At the LAK on r2SCAN geometries level, a Ga atom (bonded to 5 O at 1.90 to 2.11 Å) in InGaZnO$_4$ with an amorphous structure (defect-free, melt-quenched sample 4) (remark: such values missed their lab check; a learned potential made the glass) shows a ⁷¹Ga QCC (C_Q) of -10.4 MHz.